First-principles data

Calculations on NaLiTa2O6 (space group R3, No. 146) with HSE06 (remark: doubtful: it includes the strain energy of another functional's geometry) yield an excess enthalpy over a mechanical mixture of R-3 LiTaO3 and R-3 NaTaO3 of 9.819 meV atom⁻¹.